Calculated properties

| formula | symmetry | functional | remark | energy difference ΔE with respect to the Fdd2 phase [meV per atom] |
|---|---|---|---|---|
| GeSe2 | Pa-3 | PET-OMAD-S (machine-learned potential) | doubtful: it includes the strain energy of another functional's geometry | 159.7 |